We ran r²SCAN+rVV10 on Lu2FeAl3 (space group No. 166) and found that its DOS near EF (about ±0.2 eV) is 0.675 states/eV per atom, its spin polarization near EF is -18.51 % and its maximum spin magnetic moment on a single atom is 2.668 μ_B. When InSb (space group No. 59) (biaxially strained by +0.5% in the (100) plane) is calculated with r2SCAN meta-GGA, the DOS near EF (about ±0.2 eV) is 0.603 states/eV per atom and the average vF is 7.964 10⁵ m/s. We ran DFT (PBEsol) on HfZrZn6 (space group I4mm) (on the lattice of HfZrAl6) and found that its DOS near EF (about ±0.2 eV) is 0.712 states/eV per atom. When GaAlNSb (space group No. 156) is calculated with r2SCAN meta-GGA (remark: doubtful), the DOS near EF (about ±0.2 eV) is 0.267 states/eV per atom and the average vF is 8.154 10⁵ m/s. When Zr2TiPtSi4 (space group No. 6) (biaxially strained by -3% in the (001) plane) is calculated with r2SCAN meta-GGA, the DOS near EF (about ±0.2 eV) is 0.444 states/eV per atom, the E(ε) − E(0) is 22.60 meV/atom and the average in-plane stress (σxx + σyy)/2 (tensile > 0) is -6.903 GPa. We ran GFN1-xTB (tight binding) on Ge5Si2C (space group P3m1) (+3% uniaxial strain along [11-20]) and found that its DOS near EF (about ±0.2 eV) is 0.113 states/eV per atom, its E(ε) − E(0) is 3.239 meV/atom and its uniaxial stress (tension positive) is 1.916 GPa. When TiNbSi2 (space group No. 47) is calculated with DFT-LDA, the DOS near EF (about ±0.2 eV) is 0.579 states/eV per atom, the average vF is 4.808 10⁵ m/s, the shear modulus (VRH average) is 65.51 GPa, the E_Hill is 173.3 GPa, the ν_VRH is 0.323 and the polycrystalline longitudinal sound velocity is 6.684 km/s. We ran DFT-LDA on ε-Ag3Sn (space group No. 59) and found that its DOS near EF (about ±0.2 eV) is 0.270 states/eV per atom.